Simulation summary

When the silicon-carbon pair (Si<sub>Al</sub>–C<sub>O</sub>) in α-Al<sub>2</sub>O<sub>3</sub> in R-3c is calculated with HSE06 (remark: shallow levels aren't counted), the lower limit of the stable charge-state range is -3 e.
We ran HSE06 on the yttrium-indium pair (Y<sub>Hf</sub>–In<sub>Hf</sub>) in monoclinic HfO<sub>2</sub> (remark: shallow levels aren't counted) and found that its lower limit of the stable charge-state range is -2 e.